formula & symmetry & method & remark & formation energy [eV per atom] \\
\hline
WFeCo₂P₂ & #31 & DFT (PBE) & doubtful: it includes the strain energy of another functional's geometry & -0.44 \\
CrFeB₂ & #26 & PET-OMat-S (machine-learned potential) & - & -0.41 \\